Calculated properties

* water-solvated [WO2(C2H5O2)(OH)(H2O)] complex, octahedral, singlet, ligand bound by 1 alcohol O and 1 alcohol OH, protonated at coordinated alcohol O; ligand, in any protonation state: ethylene glycol: B3LYP-D4/C-PCM with 12 explicit outer waters mean bond length from W to the ligand's alcohol O 1.942 Å, mean bond length from W to the ligand's alcohol OH 2.294 Å, average tungsten–oxo bond length 1.758 Å, mean tungsten–oxygen distance for coordinated OH⁻ 1.901 Å, mean W–O(aqua) distance 2.270 Å, number of H-bonds donated by the solute to the outer waters 4